Calculated properties

Calculations on cubic K3Bi (Fm-3m) with PET-MAD-S 1.6 (machine-learned potential) yield an enthalpy of formation of -0.52 eV/atom. As measured, K3Bi (Na3Bi type, P63/mmc) has a formation enthalpy of -54.1 kcal/mol (298 K). Calculations on orthorhombic O4 Si1 Sn1 (C222_1) with DFT (PBEsol) yield a volume per atom of 16.1 Å^3/atom.